Calculated properties

rev-vdW-DF2 gives the band of the Si-H stretch of SiH bonded to three Si (4 modes per cell) at the reacting site after the step Si-H* + MoCl5 → Si-MoCl4* + HCl on Si(100)-(2×1), with one H on each dimer atom (1.2 nm² cell) (remark: the product may have lower forms) a mean bond length ⟨r⟩ of the stretching bonds of 1.501 Å.

GGA-PBEsol gives the band of the O-H stretch of weakly hydrogen-bonded OH bonded to Si (3 modes per cell) at the reacting site after the step O-H* + SiMe3Cl → O-SiMe2Cl* + CH4 on α-cristobalite SiO₂(101) with a single-silanol density of 4.9 nm⁻² (cell area 1.6 nm²) (remark: the product may have lower forms) a mean bond length ⟨r⟩ of the stretching bonds of 0.980 Å.